Calculated properties

| formula | space group | functional | longitudinal speed of sound [km/s] | transverse speed of sound [km/s] | Debye temperature [K] | lab value |
|---|---|---|---|---|---|---|
| zinc-blende aluminum phosphide | - | r²SCAN | 8.25 | 4.69 | 563 | Debye temperature = 687 K (300 K) |
| haydeeite (Cu3Mg(OH)6Cl2) | - | PBEsol | 4.99 | 2.80 | 419 | - |
| AlB2-type CrB2 | P6/mmm | BLYP | 9.31 | 5.64 | 917 | Debye temperature = 570 K (calorimetric, low temperature, acoustic modes only convention, low-temperature heat capacity) |
| Na2Ti2As2O | I4/mmm, no. 139 | PBE+D3 | 5.50 | 3.12 | 388 | - |